Simulation summary

With DFT-PBEsol, we obtain for Ir3Ni2PdSc6 (Cmmm) an energy of formation of -0.82 eV per atom.
Calculations on Ag3Cl6Cu2Na (C2) with DFT-r2SCAN yield a volume of 24.1 Å³ per atom.
Calculations on As2In5P2Sb (Cm) with PET-OMAD-S (machine-learned potential) yield a bulk modulus of 54 GPa.
With PET-OMAD-S (machine-learned potential), we obtain for Cu2Se2SiTe2Zn (Fmm2) a lowest optical phonon at the zone centre (negative if imaginary) of 53.68 cm⁻¹.
With DFT-PBEsol, we obtain for O3Pb2 (P21/c) (+3% uniaxial strain along [100]) an energy relative to the unstrained cell of 4.584 meV/atom and a uniaxial stress, positive in tension of 3.134 GPa.
Calculations on Al9Ta2W (Fmmm) with DFT (LDA) yield a density of states within about 0.4 eV of the Fermi level of 0.332 states/eV per atom.
With DFT-PBEsol, we obtain for CrPb4 (Im-3m) (remark: not the ground state) a lowest optical phonon at the zone centre (negative if imaginary) of -34.09 cm⁻¹.
With PET-MAD-S 1.6 (machine-learned potential), we obtain for Mg3Pd4Al2 (P-3m1) a lowest optical phonon at the zone centre (negative if imaginary) of 78.73 cm⁻¹.
Calculations on CuZn2Al6 (P-62m) with HISS yield a volume of 15.4 Å³ per atom.
Calculations on FePdCu2 (P4mm) (+1% uniaxial strain along [100]) with DFT-r2SCAN yield a lattice constant c of 6.988 Å, a density of 9.495 g/cm³, a mean distance to the nearest neighbour of 2.544 Å, a shortest distance from Fe to its first shell of neighbours of 2.560 Å, a longest distance from Fe to its first shell of neighbours of 2.703 Å and a mean transverse strain of -0.374 %.
With DFT-HSE06, we obtain for MgPt2ScY (I-4m2) a lowest optical phonon at the zone centre (negative if imaginary) of 62.14 cm⁻¹.
With SevenNet-0 (machine-learned potential), we obtain for Mo3W2Ru (P4/mmm) a lowest optical phonon at the zone centre (negative if imaginary) of 56.41 cm⁻¹.